First-principles data

MgO (Fm-3m), vacant O site, charge +1, spin 1/2, about Oh symmetry, nucleus: Mg with 6 O at 2.09 to 2.14 Å, 2.91 Å from the atom with the most spin, mean of 24 alike by r²SCAN on HSE06 geometries → quadrupole coupling eQVzz/h of ²⁵Mg 1.09 MHz, net spin on the atom (in its Voronoi cell) 0.001 electrons